Simulation summary

With r2SCANh, we obtain for ZnInPTe in R3m, no. 160 a calculated min. direct gap of 1.39 eV and a ρ_calc of 5.21 g cm⁻³.
Calculations on Mg₄VO₅ in I4/mmm, no. 139 with r2SCAN+U yield a calculated min. direct gap of 3.07 eV.
With r2SCAN+rVV10, we obtain for AlIrSe₃ in R3m, no. 160 a calculated min. direct gap of 1.26 eV.
With HSE06, we obtain for Cd3ZnSe4 in P-43m a calculated min. direct gap of 1.65 eV.